Task: estimate the isotropic Eliashberg theory in r2SCAN result for HfZr7 in Immm.
Answer: superconducting temperature by isotropic Eliashberg theory 8.9 K